According to HISS, Ag₂CuAl (P4/mmm) (at the lattice parameters of Ni₂CuAl) has a calculated band gap of 0.0 eV.